Formula & Space group & System & Functional & Electron affinity [eV] & measured \\
\hline
boron nitride (BN) & Fmm2 & 2D form, 5-layer slab & DFT (LDA) & 2.01 & BN (cubic, F-43m): electron affinity = -0.3 eV \\